Formula, Space group, System, Theory, Remark, Result
B4 ZnO, -, "Ag_Zn–Vac_Zn, charge -2, spin 1/2, about Cs symmetry, nucleus: Zn with 4 O at 1.89 to 1.99 Å, 3.19 Å from the atom with the most spin, mean of 2 alike", HSE, -, ⁶⁷Zn quadrupolar coupling constant C_Q -11.8 MHz; nuclear quadrupole coupling asymmetry η 0.31; net spin within the atom's Voronoi cell 0.003 electrons; atomic s spin population ρ_s (PAW sphere) -0.002 electrons; p-projected spin magnetization within the atom's PAW sphere -0.002 electrons; N_d↑ − N_d↓ in the atom's PAW sphere 0.006 electrons
rutile SnO₂, -, "Ta_Sn–Zn_Sn, charge 0, spin 1/2, about Cs symmetry, nucleus: Zn with 5 O at 2.01 to 2.27 Å, part of the defect, 2.27 Å from the atom with the most spin", PBEsol on HSE06 geometries, -, ⁶⁷Zn quadrupolar coupling constant C_Q 15.8 MHz; net spin within the atom's Voronoi cell -0.004 electrons
wurtzite GaN, -, "Zn_Ga–Zn_Ga, charge 0, spin 1, about Cs symmetry, nucleus: Zn with 4 N at 1.99 to 2.06 Å, part of the defect, 2.06 Å from the atom with the most spin, mean of 2 alike", r2SCAN on HSE06 geometries, probably depends on the cell's size, ⁶⁷Zn quadrupolar coupling constant C_Q 19.2 MHz; net spin within the atom's Voronoi cell 0.052 electrons
α-Al2O3, R-3c, "C on Al's site next to Zn on Al's site, charge -1, spin 1/2, about C1 symmetry, nucleus: Zn with 6 O at 1.92 to 2.20 Å, part of the defect, 2.84 Å from the atom with the most spin", PBEsol on HSE06 geometries, -, ⁶⁷Zn quadrupolar coupling constant C_Q 17.4 MHz; net spin within the atom's Voronoi cell 0.002 electrons
zincblende SiGe, -, "Zn_Si, an ordered alloy, charge 0, spin 1, about C3v symmetry, nucleus: Zn with 4 Ge at 2.37 to 2.46 Å, part of the defect, 2.46 Å from the atom with the most spin", r2SCAN on HSE06 geometries, "probably depends on the cell's size; rough, as it's sensitive to the k-mesh", ⁶⁷Zn quadrupolar coupling constant C_Q -17.9 MHz
InGaZnO4, P2/m, "Ir on Ga's site, Ga and Zn ordered in rows, charge 0, spin 1, about Cs symmetry, nucleus: Zn with 4 O at 1.96 to 2.00 Å, 3.44 Å from the atom with the most spin, mean of 2 alike", DD-PBE0 on HSE06 geometries, -, ⁶⁷Zn quadrupolar coupling constant C_Q 5.38 MHz; net spin within the atom's Voronoi cell 0.008 electrons
β-Ga₂O₃, -, "N_O–Zn_Ga, charge +2, spin 1, on the Ga site with 4 O at a mean 1.84 Å and the O site with 3 Ga at a mean 1.91 Å, about C1 symmetry, nucleus: Zn with 3 O at 1.85 to 1.91 Å and 1 N at 2.20 Å, part of the defect, 2.2 Å from the atom with the most spin", HSE, the ground state is unsure, ⁶⁷Zn quadrupolar coupling constant C_Q 53.5 MHz; nuclear quadrupole coupling asymmetry η 0.25; net spin within the atom's Voronoi cell 0.041 electrons; atomic s spin population ρ_s (PAW sphere) -0.002 electrons; p-projected spin magnetization within the atom's PAW sphere 0.012 electrons; N_d↑ − N_d↓ in the atom's PAW sphere 0.025 electrons